1. amorphous Ta2O5 with 4.7 OH per nm², tricarbonyl(trimethylenemethane)ruthenium adsorbed on a full inhibitor layer of butanethiol (bound by BuSH + OH* → C4H9S* + H2O; 3.1 per nm²), less one molecule per cell,, 1.27 nm² cell, gas at 10 Pa: transition-state theory on r2SCAN+rVV10 (remark: not checked against measurements; one patch of a glass that a learned potential made; the slab has a lower form; with estimated vibrations) log10 of the equilibrium site occupancy (fraction of sites) by the intact molecule at 250 °C, neglecting reactions -5.1
2. bare TiN(100), surface N atom (bonded to 5 Ti, and to Zr of the adsorbate; 0.1 Å above the adsorbate-free surface's top heavy atom) beside intact adsorbed ZrCl4, coverage 0.86 per nm²: RPBE ΔSCF on r2SCAN+rVV10 geometries (remark: its lab check passed, but had no case like this) BE(N 1s) relative to the Fermi edge with single-line experimental calibration 397.65 eV, N 1s BE shift from the substrate signal 0.43 eV
3. second intermediate in the aqueous cleavage of the Si-N bond of Si(NH2)3-NHBH2 (a cluster model of SiBN) by acid hydrolysis with H3O⁺, 3 further explicit waters, etchant at 1 mol/L, associative path; at this point: adduct: ωB97M-V/SMD//B3LYP-D4 Wiberg bond index of the Si–N bond to the leaving group 0.67, net atomic charge of the silicon centre from intrinsic atomic orbitals 1.76 e, leaving-nitrogen IAO charge -0.95 e, Wiberg bond index of the newly formed Si–O bond 0.77
4. Si adlayer on the mixed Ni/Si-terminated NiSi(111) surface, 1.16 nm² of surface per periodic cell: rev-vdW-DF2 (remark: not checked against measurements; at best metastable in rev-vdW-DF2) average formation energy per adsorbed species at 13.8 per square nanometre, relative to SiH4 and H2 in the gas phase -0.18 eV, average formation energy per adsorbed species at 15.5 per square nanometre, relative to SiH4 and H2 in the gas phase -0.09 eV
5. fluorine incorporated in place of oxygen in an amorphous Ga-Zn-O network (Ga-to-Zn ratio of 1 to 5), where the host O had bonds of 1.84 Å to Ga and 1.96, 2.06 and 2.15 Å to Zn, Fermi level at the bottom of the conduction band, with respect to 1/2 F2 and 1/2 O2: HSE06 (relaxed in HSE06) (remark: a learned potential made the glass; not checked against measurements; one site in one model; the ion has left its site, so it's more like an interstitial near a neutral vacancy) formation energy in charge state -1 -0.10 eV
6. gas-phase reaction Al(CH3)3 + cyclo[NHSiH2NHSiH2] → Al(cyclo[NSiH2NHSiH2])(CH3)2 + CH4, second reactant: a molecular model of a silazane ring of two Si; surface modeled: silicon nitride: ωB97X-D3(BJ) d(Al-C) for the reacting bond of reactant 1 1.96 Å, first-reactant Mayer bond order for the Al–C bond that undergoes reaction 1.05, first reactant's Hirshfeld charge on aluminum 0.59 e
7. Cu substituting for Co at the Σ5 (310)[001] symmetric tilt grain boundary in fluorite CoSi2, with 1.12 solute atoms per square nanometre: DFT-PBEsol (remark: not checked against measurements; a lower structure may exist) segregation energy from the same sort of site in bulk CoSi2 (negative if bound) at the most stable site -0.73 eV
8. L12 ScIr3, structure optimized with r2SCAN: HSE06 + Boltzmann transport with a constant mean free path (remark: not checked against measurements) Δρ⊥/ρ0 (orbital, averaged over three axes, Bλ = 100 T·nm) 0.78 %, Δρ⊥/ρ0 (orbital, averaged over three axes, Bλ = 1000 T·nm) 27 %, longitudinal orbital MR (three-axis average, field × mean free path = 100 T nm) 0.45 %, longitudinal orbital MR (three-axis average, field × mean free path = 1000 T nm) 9.1 %
9. A-lanthanum(III) oxide, C_O center, lowest-energy configuration for each charge state: DFT-HSE06 (remark: the supercell may bias an open shell's anisotropy; not checked against measurements) ε(0/-1) − E_VBM at ΔV/V = -1.5% (hydrostatic) 3.026 eV, ε(0/-1) − E_VBM at ΔV/V = +1.5% (hydrostatic) 3.005 eV, (0/-1) charge transition level above the VBM at -2% biaxial strain in the (001) plane 2.959 eV, (0/-1) charge transition level above the VBM at +2% biaxial strain in the (001) plane 2.950 eV, ε(0/-1) − E_VBM for the lowest-energy orientation under [100] uniaxial stress at -1% strain 2.986 eV, ε(0/-1) − E_VBM for the lowest-energy orientation under [100] uniaxial stress at +1% strain 3.011 eV
10. free pair of neutral lithium and magnesium atoms, ΔE = E_pair − ΣE_atom, lowest electronic state identified: scalar-relativistic CCSD(T) (remark: not checked against measurements) pair interaction energy at an interatomic distance of 1.2 Å 8.884 eV, pair interaction energy at an interatomic distance of 1.3 Å 6.977 eV, pair interaction energy at an interatomic distance of 1.4 Å 5.554 eV, pair interaction energy at an interatomic distance of 1.5 Å 4.438 eV, pair interaction energy at an interatomic distance of 1.6 Å 3.540 eV, pair interaction energy at an interatomic distance of 1.8 Å 2.229 eV
11. amorphous In-Ga-Zn-O (In:Ga:Zn = 4:1:1), In atom (bonded to 6 O; 3.89 Å from the defect) at an O vacancy holding one H (charge -1; as H on metal; the missing O was bonded to 1 In and 2 Ga; nearest metals Zn at 1.7 Å, In at 1.8 Å, In at 2.3 Å, In at 2.4 Å and Ga at 3.5 Å): DFT-r2SCAN (remark: such values missed their lab check, which had only other elements; a learned potential made the glass; metals trap two of the electrons, and in HSE06 such forms are almost never as stable as charge +1) nuclear quadrupole interaction constant C_Q(¹¹⁵In) 234 MHz, quadrupole asymmetry parameter η 0.49
12. B(OEt)3 adsorbed on α-cristobalite SiO2(101) with 4.9 single silanols per nm², molecular adsorbate, areal density 0.61 nm⁻²: rev-vdW-DF2//r2SCAN+rVV10 (remark: the same calculation in r2SCAN+rVV10 missed its lab check) adsorption energy, defined as E(adsorbate/surface) − E(surface) − E(free adsorbate) -0.93 eV
13. the reaction C2H2* → 2 CH* on Rh(111) precovered with 23.8 B per nm², 1.01 nm² cell: optB88-vdW//rev-vdW-DF2 (remark: the same calculation in rev-vdW-DF2 missed its lab check on clean surfaces' barriers; the layer has a lower arrangement that the search missed; the surface itself rearranges; counts from the reactant's rearranged layer; the top may be too high, as its layer is in a higher form than the reactant's; the clean surface's value is doubtful) change in apparent activation energy relative to the clean surface, both measured from the gas phase -0.43 eV
14. HCl + GeF(OH)3 → HF + GeCl(OH)3 (in water), solutes in molecular (undissociated) form, 1 M in pure water, implicit solvation only: DLPNO-CCSD(T)/CBS//B3LYP-D4 plus ωB97M-V/SMD solvation (remark: checked against only a few measurements; the continuum hydrates HF too weakly) reaction free energy at 25 °C -6.5 kJ/mol
15. bare Co(0001), surface Co atom (bonded to 9 Co, and to 2 C and Ru of the adsorbate; level with the adsorbate-free surface's top heavy atom) beside the adsorbed product of the step Ru(dmbd)(CO)3 → Ru(dmbd)(CO)2* + CO* (dmbd = 2,3-dimethylbutadiene), coverage 1.19 per nm²: PBEsol ΔSCF on r2SCAN+rVV10 geometries (remark: its lab check passed, but had no case like this; the product may have lower forms; about the mean of a spin-split line) Co 2p3/2 BE shift from the substrate signal -0.07 eV
16. bare Mo(110), H2 adsorbed on a full inhibitor layer of acetic acid (bound by AcOH → C2H3O* + O* + ½ H2; 3.9 per nm²), 1.54 nm² cell, gas at 10 Pa: transition-state theory on rev-vdW-DF2//r2SCAN+rVV10 (remark: r2SCAN+rVV10 missed its lab check on layers' densities and losses) log10 of the equilibrium site occupancy (fraction of sites) by the intact molecule at 250 °C, neglecting reactions -7.4
17. Ru(0001), with a quarter layer of O in hcp hollows (2×2), surface Ru atom (bonded to 9 Ru, and to F of the adsorbate; 1.2 Å below the adsorbate-free surface's top heavy atom) beside intact adsorbed ClF3, coverage 0.99 per nm²: r2SCAN ΔSCF on r2SCAN+rVV10 geometries (remark: its lab check passed, but had no case like this; partly dissociated, with a bond stretched by over 18%; at best metastable, as a reacted form is lower) BE(Ru 3d5/2) relative to the Fermi edge with single-line experimental calibration 279.83 eV, Ru 3d5/2 BE shift from the substrate signal -0.17 eV, initial-state component of the Ru 3d5/2 binding energy shift with respect to the substrate line -0.10 eV, final-state relaxation term in BE(Ru 3d5/2) − BE(substrate Ru 3d5/2) -0.07 eV
18. chlorine transfer from adsorbed SiClF2 to the Si-terminated (10-11) surface of hexagonal MoSi2 to form adsorbed SiF2: RPBE//rev-vdW-DF2 (remark: the saddle has no imaginary mode on a rigid slab) activation energy from the adsorbed reactant 0.17 eV
19. one Ga atom on free-standing graphene with a four-atom hole (one C and its three neighbours), at the transition state for passing through: r2SCAN+rVV10 magnitude of z relative to the sheet midplane 0.23 Å, Ga Bader charge 1.19 e, nearest-neighbor Ga–C distance 1.84 Å, sheet distortion energy (E_dist) 2.83 eV
20. a free-standing (101) film of 6 cation layers cut from tetragonal (P42/nmc) ZrO2, indexed on a 3.6 × 3.6 × 5.2 Å cell, bare, doped with 1 Sr for Zr and 1 O vacancy per 45 Å² cell, dopants in the second cation layer: r2SCAN+rVV10 (remark: not checked against measurements) average effective coordination number (ECN) of strontium atoms 7.8, average Sr bond length 2.464 Å, average Bader charge of Sr 1.60 e, closest Sr-to-O-vacancy distance 4.04 Å, average change in bond vectors far from the dopants 0.03 Å
21. β-Si3N4(0001) with 6.0 NH2 and 6.0 NH per nm², surface N atom (bonded to 2 H, and to C of the adsorbate; accepting an H bond from N; 0.7 Å above the adsorbate-free surface's top heavy atom) beside reacted W(CO)6 (turned into C6H2NO6W (with NH2 from the slab, on Si)), coverage 0.67 per nm²: r2SCAN on r2SCAN+rVV10 geometries (remark: other products may be lower) Bader charge on N in the ground state -1.35 e, Bader atomic charge q(N) in the core-hole final state, hole charge counted -1.33 e
22. clean W(110), reaction Hf(MeCp)2Me(OMe) → C14H19HfO* + H* (by C-H scission; Hf(MeCp)2Me(OMe) = methoxo(methyl)bis(methylcyclopentadienyl)hafnium) at a full inhibitor layer of acetylacetone (enol) (bound by Hacac → C5H7O2* + ½ H2; 2.7 per nm²), cell footprint 1.48 nm²: r2SCAN+rVV10 (remark: an unconfirmed saddle) Bader charge of the reacting C atom at the transition state 0.38 e, Bader charge of the reacting H atom at the transition state -0.18 e
23. fluorinated monoclinic HfO2(001), with 7.6 bridging F per nm², recoil ejection of HfF from the surface, kick along the outward normal to the group HfF as a whole with ligands that it shared with its neighbours, which has 4 Hf-O, 1 Hf-F and 1 F-Hf bonds to the surface and whose Hf lies 1.13 Å below the highest atom, 1.06 nm² cell at 0 K, one trajectory after a recoil of 14.26 eV: r2SCAN molecular dynamics (remark: may be off, as the trajectory didn't conserve energy well) spin magnetic moment within the atom-centered spheres of the HfF at 184.87 fs into the trajectory 0.00 μB, spin magnetic moment within the atom-centered spheres of the HfF at 247.78 fs into the trajectory 0.00 μB
24. CrB-type ScSi (Cmcm): PBEsol + Boltzmann transport (remark: the same calculation in r2SCAN missed its lab check) electrical resistivity due to phonon scattering at 673 K, current along a 111 μΩ·cm, b-axis phonon-limited resistivity at 673 K 71.4 μΩ·cm, electron-phonon resistivity at 673 K along [001] 21.2 μΩ·cm, average electrical resistivity over crystal directions at 673 K, phonon scattering only 42.7 μΩ·cm
25. rutile TiO2 with 1 Si for Ti in 8 formula units, (001) film at -2% biaxial strain, space group C2/m, the ideal rutile cell's axes a ≤ b, single domain at 0 K and fixed strain: DFT-PBEsol (remark: the same calculation in r2SCAN+rVV10 missed its lab check; undoped rutile TiO2 comes out much too soft) relative permittivity normal to the film between −1 and +1 MV/cm 119, out-of-plane polarization change ΔP⊥ under an applied field of 1 MV/cm 10.46 μC cm⁻², volumetric energy storage density (ESD) at 1 MV/cm applied across the film thickness 5.14 J/cm³
26. gaseous Al(iBu)3, name: triisobutylaluminium (TIBA): ωB97M-V//ωB97X-D3(BJ) first vertical ionization energy 8.79 eV, adiabatic ionisation energy 7.91 eV
27. otherwise clean pseudomorphic Si0.5Ge0.5(001)-2×1 on Si (−2.0% in-plane strain), reaction H* + H* → H2(g) (recombinative desorption) at the two atoms of one dimer (Si-H and Si-H), cell cross-section 2.36 nm² parallel to the surface: r2SCAN+rVV10 (remark: one random arrangement of the alloy) zero-point correction to the activation barrier -0.10 eV, ZPE contribution to the reaction energy, taken to the separated products -0.16 eV
28. P21/c monoclinic phase of HfO2 with Ba dopants at 3.12% of cation sites and charge-neutralizing O vacancies at 1.56% of sites, epitaxially strained to the (111) plane of the polar phase at +1% biaxial strain, in its own lowest-energy orientation, single Hf31BaO63 SQS: r2SCAN+rVV10 average Bader charge of Ba 1.52 e, average Bader charge of Hf 2.71 e, average Bader charge of O -1.36 e
29. amorphous gallium zinc oxide with an atomic Ga:Zn ratio of 1:2, Zn atom (neighbours O at 1.89, 1.95, 1.97 and 2.08 Å; nearest metal Ga at 3.04 Å; 4.85 Å from the defect) at an O vacancy (charge +1; the missing O was bonded to 2 Ga and 2 Zn; nearest metals Ga at 1.7 Å, Zn at 2.4 Å, Zn at 2.7 Å, Ga at 2.9 Å and Zn at 3.3 Å): HSE06 on r2SCAN geometries (remark: not checked against measurements; a learned potential made the glass; it may ionize in a larger cell; the isotropic part lacks core polarization; this form is never the stable one in HSE06) isotropic value of the ⁶⁷Zn hyperfine A tensor 11.1 MHz, smallest-magnitude principal value of the ⁶⁷Zn hyperfine tensor 10.4 MHz, intermediate-magnitude principal value of the ⁶⁷Zn hyperfine tensor 10.8 MHz, ⁶⁷Zn HFC tensor principal value of greatest magnitude 12.1 MHz
30. NH3 on fluorinated rutile TiO2(110) (5.2 terminal F and 5.2 bridging F per nm²), molecular adsorbate, areal density 0.87 nm⁻²: ωB97M-V//r2SCAN+rVV10 (remark: not checked against measurements; depends on the slab's thickness; the surface is metastable, as it has a lower form) adsorption energy, defined as E(adsorbate/surface) − E(surface) − E(free adsorbate) -0.82 eV
31. a rearranged form of amorphous InGaZnO4 with OH, after replacing 5.2 OH per nm² by F, 1.16 nm² cell: HSE06//r2SCAN+rVV10 (remark: one patch of a glass that a learned potential made) ΔV_vac relative to the unmodified surface, referenced to the bulk-like potential in the slab interior 1.44 eV
32. tetragonal P42/nmc Hf0.5Zr0.5O2 co-doped with Ta on 3.12% of cation sites and N on 1.56% of anion sites, zero stress, one Zr16Hf15TaO63N special quasirandom structure (SQS): r2SCAN+rVV10 volume per cation site 33.29 Å3